Within AMSET in r2SCAN with spin-orbit coupling, LuSI (space group #59) (temperature: 300, carriers: holes, doping: 19) is found to have an AMSET-predicted Seebeck coefficient α at n_h = 10¹⁹ cm⁻³ and T = 300 K of 239 μV/K.